First-principles data

Compound  System  Theory  Remark  Initial-state O 1s binding-energy shift (relative to its element's mean in the defect-free film) [eV]  Initial-state O 1s binding-energy shift (relative to the same atom without the defect) [eV]
low-density non-crystalline InGaZnO4 (mass density 5.24 g/cm³)  O atom (bonded to 2 Ga and 1 Zn; 3.95 Å from the defect) at interstitial H (charge +1; as a hydroxyl; nearest metals In at 2.6 Å, Zn at 2.6 Å, Ga at 2.7 Å, In at 2.8 Å and Zn at 2.8 Å)  DFT-r2SCAN  not checked against measurements; a learned potential made the glass; without the cell's charged background, about 0.2 eV higher per unit of positive charge; with the core hole its sign may differ  0.43  0.40